fluorite calcium fluoride, Pt substitutional on Ca by DD-RSH-CAM (remark: this charge state isn't settled) -> nearest-neighbour Pt–F distance, charge state -3 2.27 angstrom, magnitude of the Pt displacement from its lattice site for defect charge -3 1.14 angstrom, nearest-neighbour Pt–Ca distance, charge state -4 2.77 angstrom, magnitude of the Pt displacement from its lattice site for defect charge -4 1.30 angstrom